Computed values

2-atom W cluster on the bare m-WO3(001) surface, lowest-energy geometry found, no chemical reaction with the support
functional: r²SCAN+rVV10
remark: this method missed its lab check; may include a change of the surface itself; an atom lies within the surface; rests on an intact structure that is metastable against reacting with the surface
cluster binding energy per atom vs. separated adatoms on the surface (positive = bound): -0.64 eV
E_(N−1) + E_1 − E_N (adsorbed clusters and isolated adatom): -1.27 eV
E_form per atom (vs. bulk metal): 2.47 eV
cluster binding energy per atom with respect to atoms in vacuum (> 0 if bound): 5.89 eV

a 5-atom Sb cluster on bare TaC(100), lowest form found, unreacted with the surface
functional: r²SCAN+rVV10
remark: this method missed its lab check
cluster binding energy per atom vs. separated adatoms on the surface (positive = bound): -0.27 eV
E_(N−1) + E_1 − E_N (adsorbed clusters and isolated adatom): -0.21 eV
cluster binding energy per atom with respect to atoms in vacuum (> 0 if bound): 3.10 eV
splitting energy into 3-atom + 2-atom adsorbed clusters: 0.62 eV

cluster of 2 Pd atoms on Si(111) with each top Si atom bonded to one CH3, lowest-energy geometry found, no chemical reaction with the support
functional: rev-vdW-DF2
remark: the same calculation in r2SCAN+rVV10 missed its lab check; may include a change of the surface itself; an atom lies within the surface; the lowest form lies wholly beneath the top layer; a much lower form may have been missed; rests on an intact structure that is metastable against reacting with the surface; a lower structure may have been missed; the heaped form may be barely stable, or a saddle; the flat form isn't level
cluster binding energy per atom vs. separated adatoms on the surface (positive = bound): 0.07 eV
E_(N−1) + E_1 − E_N (adsorbed clusters and isolated adatom): 0.14 eV

Zn_6 cluster on 1L-MoS2, lowest-energy geometry found, no chemical reaction with the support
functional: PBEsol
remark: the same calculation in r2SCAN+rVV10 missed its lab check; a larger cell may hold a lower, longer shape
cluster binding energy per atom vs. separated adatoms on the surface (positive = bound): 0.44 eV
E_(N−1) + E_1 − E_N (adsorbed clusters and isolated adatom): 0.75 eV
E_form per atom (vs. bulk metal): 0.98 eV
cluster binding energy per atom with respect to atoms in vacuum (> 0 if bound): 0.60 eV
splitting energy into 4-atom + 2-atom adsorbed clusters: 1.02 eV
splitting energy into 3-atom + 3-atom adsorbed clusters: 0.83 eV

W_2/H:Ge(100)-(2×1), each dimer atom singly H-capped, putative ground state, reactive adsorption included
functional: HSE06+D3(BJ)//r²SCAN+rVV10
remark: the same calculation in r2SCAN+rVV10 missed its lab check; an atom lies within the surface; includes the cost of raising sunken adatoms to the surface; it reacts with the surface, and a lower structure may well be missing
cluster binding energy per atom vs. separated adatoms on the surface (positive = bound): 0.27 eV

cluster of 2 tungsten atoms on the otherwise adsorbate-free (110) face of rutile TiO2, lowest-energy geometry found, no chemical reaction with the support
functional: rev-vdW-DF2
remark: the same calculation in r2SCAN+rVV10 missed its lab check; rests on an intact structure that is metastable against reacting with the surface; depends on the slab's thickness
cluster binding energy per atom vs. separated adatoms on the surface (positive = bound): 0.79 eV
E_(N−1) + E_1 − E_N (adsorbed clusters and isolated adatom): 1.59 eV
E_form per atom (vs. bulk metal): 3.44 eV
cluster binding energy per atom with respect to atoms in vacuum (> 0 if bound): 5.29 eV

Sn4 cluster on Rh(111), lowest-energy geometry found, no chemical reaction with the support
functional: PBEsol
remark: the same calculation in r2SCAN+rVV10 missed its lab check
cluster binding energy per atom vs. separated adatoms on the surface (positive = bound): 0.09 eV
E_(N−1) + E_1 − E_N (adsorbed clusters and isolated adatom): 0.15 eV
splitting energy into 2-atom + 2-atom adsorbed clusters: 0.13 eV

supported Co_4 cluster on bare AlN(10-10), lowest-energy geometry found, no chemical reaction with the support
functional: PBEsol
remark: the same calculation in r2SCAN+rVV10 missed its lab check
cluster binding energy per atom vs. separated adatoms on the surface (positive = bound): 0.77 eV
E_(N−1) + E_1 − E_N (adsorbed clusters and isolated adatom): 0.63 eV
E_form per atom (vs. bulk metal): 1.74 eV
cluster binding energy per atom with respect to atoms in vacuum (> 0 if bound): 4.08 eV
splitting energy into 2-atom + 2-atom adsorbed clusters: 1.78 eV

a 6-atom Sb cluster on monolayer MoSe2, lowest form found, unreacted with the surface
functional: HSE06+D3(BJ)//r²SCAN+rVV10
remark: the same calculation in r2SCAN+rVV10 missed its lab check
cluster binding energy per atom vs. separated adatoms on the surface (positive = bound): 2.07 eV
cluster binding energy per atom with respect to atoms in vacuum (> 0 if bound): 2.56 eV
splitting energy into 4-atom + 2-atom adsorbed clusters: 1.50 eV

Fe_4 on the (101) surface of α-cristobalite SiO2 bearing 4.9 F atoms per nm², lowest-energy geometry found, no chemical reaction with the support
functional: HSE06+D3(BJ)//r²SCAN+rVV10
remark: the same calculation in r2SCAN+rVV10 missed its lab check; rests on an intact structure that is metastable against reacting with the surface
cluster binding energy per atom vs. separated adatoms on the surface (positive = bound): 1.03 eV
cluster binding energy per atom with respect to atoms in vacuum (> 0 if bound): 1.25 eV
splitting energy into 2-atom + 2-atom adsorbed clusters: 2.42 eV

supported Ta_3 cluster on bare GaN(10-10), lowest-energy geometry found, no chemical reaction with the support
functional: r²SCAN+rVV10
remark: this method missed its lab check; the intact adatom is only metastable; rests on an intact structure that is metastable against reacting with the surface; the flat form isn't level
cluster binding energy per atom vs. separated adatoms on the surface (positive = bound): 0.08 eV
E_(N−1) + E_1 − E_N (adsorbed clusters and isolated adatom): 0.78 eV

Sn_5 on ML 1T-HfS2, lowest-energy geometry found, no chemical reaction with the support
functional: rev-vdW-DF2
remark: the same calculation in r2SCAN+rVV10 missed its lab check
cluster binding energy per atom vs. separated adatoms on the surface (positive = bound): 0.35 eV
E_(N−1) + E_1 − E_N (adsorbed clusters and isolated adatom): 0.18 eV
splitting energy into 3-atom + 2-atom adsorbed clusters: 1.49 eV